| Formula | Symmetry | Functional | Remark | Magnetic moment [μB/atom] |
|---|---|---|---|---|
| Pb2ReTcO6 | Fm-3m | DFT (r2SCAN) | - | 0.00 |
| Tl2AgVSe4 | Fddd | r2SCAN+rVV10 | - | 0.00 |
| Li4TlY3O8 | P-4m2 | DFT (r2SCAN) | - | 0.00 |
| silicon pyrophosphate (SiP2O7) | P63/m | r2SCAN+rVV10 | - | 0.00 |
| CsCrFeP2 | I-4m2 | DFT-PBEsol | the magnetic order is undecided | 0.00 |
| Ni5Al3 | Cmmm | DFT-PBE | - | 0.00 |
| Ti4Ni7In4 | P-43m | DFT (r2SCAN) | - | 0.00 |
| UPtAs | P-3m1 | DFT (r2SCAN) | - | 0.00 |
| Cs3Hg13 | Fm-3m | DFT (r2SCAN) | - | 0.00 |
| LaTeI | R-3m | r2SCAN+D4 | - | 0.00 |
| CaY2ZrO6 | R3 | DFT (r2SCAN) | - | 0.00 |
| Cs2Pa(O2)F5 | P1 | r2SCAN+rVV10 | - | 0.00 |
| KSiON | Pca21 | DFT (r2SCAN) | - | 0.00 |
| LaPtO3 | P21/c | DFT (r2SCAN) | - | 0.00 |
| KVMoO6 | Pnma | DFT (r2SCAN) | - | 0.00 |
| RbLiWO4 | I-4 | DFT-PBE | - | 0.00 |